Computed values

r2SCAN meta-GGA run on Ca2LaZn2Ga2 [R-3m] finished: Vzz(Ca) = 1.43 ×10²¹ V/m², asymmetry parameter of the electric field gradient at Ca = 0.00, size of the Ca NMR quadrupolar coupling CQ = 1.41 MHz, Ca NQR frequency ν_NQR (highest line) = 0.303 MHz, Vzz(La) = 1.41 ×10²¹ V/m², asymmetry parameter of the electric field gradient at La = 0.00
r2SCAN+rVV10 run on Tm6FeSb2 [P-62m] finished: Vzz(Fe) = 0.15 ×10²¹ V/m², asymmetry parameter of the electric field gradient at Fe = 0.00, Vzz(Sb) = -1.85 ×10²¹ V/m², asymmetry parameter of the electric field gradient at Sb = 0.00, size of the Sb NMR quadrupolar coupling CQ = 24.3 MHz, Sb NQR frequency ν_NQR (highest line) = 7.28 MHz
r2SCAN meta-GGA run on Sc2AsSe [P4/mmm] finished: Vzz(As) = 0.42 ×10²¹ V/m², asymmetry parameter of the electric field gradient at As = 0.00, size of the As NMR quadrupolar coupling CQ = 3.14 MHz, As NQR frequency ν_NQR (highest line) = 1.57 MHz, Vzz(Se) = -1.02 ×10²¹ V/m², asymmetry parameter of the electric field gradient at Se = 0.00
r2SCAN meta-GGA run on Y3Mg3ZnAl2 [P-62m] finished: Vzz(Y) = -5.63 ×10²¹ V/m², asymmetry parameter of the electric field gradient at Y = 0.86, Vzz(Mg) = 0.13 ×10²¹ V/m², asymmetry parameter of the electric field gradient at Mg = 0.73, size of the Mg NMR quadrupolar coupling CQ = 0.623 MHz, Mg NQR frequency ν_NQR (highest line) = 0.172 MHz
r2SCAN meta-GGA run on α-NbPt3 finished: Vzz(Nb) = 4.10 ×10²¹ V/m², asymmetry parameter of the electric field gradient at Nb = 0.18, size of the Nb NMR quadrupolar coupling CQ = 31.7 MHz, Nb NQR frequency ν_NQR (highest line) = 5.27 MHz
r2SCAN meta-GGA run on La3Rh3Si2 [Pnma] finished: Vzz(Si) = -1.98 ×10²¹ V/m², asymmetry parameter of the electric field gradient at Si = 0.75
r2SCAN+rVV10 run on TlCaScCl6 [P-31c] finished: Vzz(Tl) = -0.72 ×10²¹ V/m², asymmetry parameter of the electric field gradient at Tl = 0.00, Vzz(Ca) = 0.71 ×10²¹ V/m², asymmetry parameter of the electric field gradient at Ca = 0.00, size of the Ca NMR quadrupolar coupling CQ = 0.702 MHz, Ca NQR frequency ν_NQR (highest line) = 0.150 MHz
r2SCAN+rVV10 run on K2AgAlAs2 [Ibam] finished: Vzz(K) = 0.44 ×10²¹ V/m², asymmetry parameter of the electric field gradient at K = 0.92, size of the K NMR quadrupolar coupling CQ = 0.634 MHz, K NQR frequency ν_NQR (highest line) = 0.359 MHz, Vzz(Ag) = 4.05 ×10²¹ V/m², asymmetry parameter of the electric field gradient at Ag = 0.12
r2SCAN meta-GGA run on Sc2CuAl3 [Pmm2] finished: Vzz(Cu) = 4.39 ×10²¹ V/m², asymmetry parameter of the electric field gradient at Cu = 0.25, size of the Cu NMR quadrupolar coupling CQ = 23.4 MHz, Cu NQR frequency ν_NQR (highest line) = 11.8 MHz
r2SCAN meta-GGA run on cobalt monoboride [Cmcm] finished: Vzz(Co) = -0.44 ×10²¹ V/m², asymmetry parameter of the electric field gradient at Co = 0.47, size of the Co NMR quadrupolar coupling CQ = 4.47 MHz, Co NQR frequency ν_NQR (highest line) = 0.936 MHz, Vzz(B) = 0.18 ×10²¹ V/m², asymmetry parameter of the electric field gradient at B = 0.98
r2SCAN meta-GGA run on Zn2GeAs4 [Pnma] finished: Vzz(Zn) = 4.06 ×10²¹ V/m², asymmetry parameter of the electric field gradient at Zn = 0.33, size of the Zn NMR quadrupolar coupling CQ = 12.0 MHz, Zn NQR frequency ν_NQR (highest line) = 3.52 MHz, Vzz(Ge) = 1.63 ×10²¹ V/m², asymmetry parameter of the electric field gradient at Ge = 0.55
r2SCAN meta-GGA run on Sr5Zn4Al [P4/mmm] finished: Vzz(Al) = -1.08 ×10²¹ V/m², asymmetry parameter of the electric field gradient at Al = 0.00, size of the Al NMR quadrupolar coupling CQ = 3.83 MHz, Al NQR frequency ν_NQR (highest line) = 1.15 MHz
r2SCAN+rVV10 run on AuSCl [P-1] finished: Vzz(S) = 17.6 ×10²¹ V/m², asymmetry parameter of the electric field gradient at S = 0.82, size of the S NMR quadrupolar coupling CQ = 29.5 MHz, S NQR frequency ν_NQR (highest line) = 16.3 MHz, Vzz(Cl) = 27.8 ×10²¹ V/m², asymmetry parameter of the electric field gradient at Cl = 0.02
r2SCAN meta-GGA run on Li2CoIn8 [P4/mmm] finished: Vzz(Li) = 0.01 ×10²¹ V/m²
r2SCAN meta-GGA run on Ba2OsO5(OH) [Cm] finished: Vzz(Ba) = 9.20 ×10²¹ V/m², asymmetry parameter of the electric field gradient at Ba = 0.60, size of the Ba NMR quadrupolar coupling CQ = 52.5 MHz, Ba NQR frequency ν_NQR (highest line) = 27.8 MHz, Vzz(H) = 4.03 ×10²¹ V/m², asymmetry parameter of the electric field gradient at H = 0.02
r2SCAN meta-GGA run on ScAlB4 [Pbam] finished: Vzz(Sc) = -1.11 ×10²¹ V/m², asymmetry parameter of the electric field gradient at Sc = 0.29, size of the Sc NMR quadrupolar coupling CQ = 5.91 MHz, Sc NQR frequency ν_NQR (highest line) = 1.26 MHz, Vzz(Al) = 0.35 ×10²¹ V/m², asymmetry parameter of the electric field gradient at Al = 0.36
r2SCAN meta-GGA run on MgAlF6 [Fm-3m] finished: Vzz(Mg) = 0.00 ×10²¹ V/m², Vzz(Al) = 0.00 ×10²¹ V/m², Vzz(F) = 4.67 ×10²¹ V/m², asymmetry parameter of the electric field gradient at F = 0.00
r2SCAN+rVV10 run on Li2AgLaI6 [R3] finished: Vzz(Ag) = 0.60 ×10²¹ V/m², asymmetry parameter of the electric field gradient at Ag = 0.00, Vzz(La) = 0.68 ×10²¹ V/m², asymmetry parameter of the electric field gradient at La = 0.00, size of the La NMR quadrupolar coupling CQ = 3.37 MHz, La NQR frequency ν_NQR (highest line) = 0.722 MHz
r2SCAN meta-GGA run on Y8PtIn3 [P6_3mc] finished: Vzz(In) = -5.58 ×10²¹ V/m², asymmetry parameter of the electric field gradient at In = 0.88, size of the In NMR quadrupolar coupling CQ = 104 MHz, In NQR frequency ν_NQR (highest line) = 16.2 MHz
r2SCAN meta-GGA run on Ca2ScNi9 [R-3m] finished: Vzz(Ca) = -0.49 ×10²¹ V/m², asymmetry parameter of the electric field gradient at Ca = 0.00, size of the Ca NMR quadrupolar coupling CQ = 0.483 MHz, Ca NQR frequency ν_NQR (highest line) = 0.103 MHz, Vzz(Sc) = 3.68 ×10²¹ V/m², asymmetry parameter of the electric field gradient at Sc = 0.00
r2SCAN meta-GGA run on PbCrOsO6 [P312] finished: Vzz(Pb) = -3.77 ×10²¹ V/m², asymmetry parameter of the electric field gradient at Pb = 0.00, Vzz(Cr) = -1.27 ×10²¹ V/m², asymmetry parameter of the electric field gradient at Cr = 0.00, size of the Cr NMR quadrupolar coupling CQ = 4.59 MHz, Cr NQR frequency ν_NQR (highest line) = 2.30 MHz
r2SCAN+rVV10 run on Cs2BaUSe4 [P2/m] finished: Vzz(Ba) = -7.92 ×10²¹ V/m², asymmetry parameter of the electric field gradient at Ba = 0.94, size of the Ba NMR quadrupolar coupling CQ = 45.2 MHz, Ba NQR frequency ν_NQR (highest line) = 25.7 MHz
r2SCAN meta-GGA run on RaSr2Y6O12 [P-6] finished: Vzz(Ra) = 61.1 ×10²¹ V/m², asymmetry parameter of the electric field gradient at Ra = 0.00
r2SCAN+rVV10 run on RbZnIn2Br5 [I4/mcm] finished: Vzz(Rb) = 0.45 ×10²¹ V/m², asymmetry parameter of the electric field gradient at Rb = 0.00, size of the Rb NMR quadrupolar coupling CQ = 1.46 MHz, Rb NQR frequency ν_NQR (highest line) = 0.730 MHz, Vzz(Zn) = -1.30 ×10²¹ V/m², asymmetry parameter of the electric field gradient at Zn = 0.00
r2SCAN+U run on LiTl2PuBr6 [P2_1/c] finished: Vzz(Li) = -0.011 ×10²¹ V/m², asymmetry parameter of the electric field gradient at Li = 0.90, size of the Li NMR quadrupolar coupling CQ = 0.011 MHz, Li NQR frequency ν_NQR (highest line) = 0.006 MHz, Vzz(Tl) = -3.87 ×10²¹ V/m², asymmetry parameter of the electric field gradient at Tl = 0.21
r2SCAN meta-GGA run on RhPdGe2 [P2_1/m] finished: Vzz(Rh) = -4.54 ×10²¹ V/m², asymmetry parameter of the electric field gradient at Rh = 0.53, Vzz(Pd) = 4.73 ×10²¹ V/m², asymmetry parameter of the electric field gradient at Pd = 0.64, size of the Pd NMR quadrupolar coupling CQ = 75.5 MHz, Pd NQR frequency ν_NQR (highest line) = 21.2 MHz
r2SCAN meta-GGA run on Sr3Pd2Au2Ge4 [Immm] finished: Vzz(Pd) = 5.72 ×10²¹ V/m², asymmetry parameter of the electric field gradient at Pd = 0.00, size of the Pd NMR quadrupolar coupling CQ = 91.3 MHz, Pd NQR frequency ν_NQR (highest line) = 27.4 MHz
r2SCAN meta-GGA run on MgIr2Al2 [P4/mbm] finished: Vzz(Mg) = 0.71 ×10²¹ V/m², asymmetry parameter of the electric field gradient at Mg = 0.00, size of the Mg NMR quadrupolar coupling CQ = 3.42 MHz, Mg NQR frequency ν_NQR (highest line) = 1.03 MHz, Vzz(Al) = -1.57 ×10²¹ V/m², asymmetry parameter of the electric field gradient at Al = 0.29
r2SCAN meta-GGA run on CaLaZn4 [Imm2] finished: Vzz(Ca) = -1.06 ×10²¹ V/m², asymmetry parameter of the electric field gradient at Ca = 0.15, size of the Ca NMR quadrupolar coupling CQ = 1.05 MHz, Ca NQR frequency ν_NQR (highest line) = 0.224 MHz, Vzz(La) = 7.51 ×10²¹ V/m², asymmetry parameter of the electric field gradient at La = 0.62
r2SCAN+rVV10 run on cinnabar-type mercury telluride finished: Vzz(Te) = -31.1 ×10²¹ V/m², asymmetry parameter of the electric field gradient at Te = 0.73
r2SCAN+rVV10 run on manganese tetrathiomolybdate [P-6m2] finished: Vzz(Mn) = 2.39 ×10²¹ V/m², asymmetry parameter of the electric field gradient at Mn = 0.54, size of the Mn NMR quadrupolar coupling CQ = 19.1 MHz, Mn NQR frequency ν_NQR (highest line) = 5.45 MHz, Vzz(Mo) = -7.88 ×10²¹ V/m², asymmetry parameter of the electric field gradient at Mo = 0.07
r2SCAN meta-GGA run on Mn2NiGaC [P4/mmm] finished: Vzz(C) = 0.60 ×10²¹ V/m², asymmetry parameter of the electric field gradient at C = 0.00